First-principles data

With HISS, we obtain for an O vacancy near the interface of SiO2 on Si-strained Si0.5Ge0.5(001) (2.0 Å into the amorphous SiO2 from interface 1, total charge 0, reaction: Si-Si + H2 → Si-H + H-Si) (remark: one path at one site in one model; may include a change elsewhere in the stack; not checked against measurements) an energy of the initial state relative to the neutral site alone and H2 in the gas of 0.23 eV, an energy of the transition state relative to the neutral site alone and H2 in the gas of 2.15 eV and an energy of the final state relative to the neutral site alone and H2 in the gas of -0.62 eV.